DFT results

When N atom on ethylbenzene-precovered Mo(110), 1.7 PhEt per nm² (1.75 nm² cell, PhEt: ethylbenzene) is calculated with rev-vdW-DF2 (remark: the search may have missed a lower arrangement of the layer), the shortest N–Mo bond length between adsorbate and surface is 1.97 angstrom.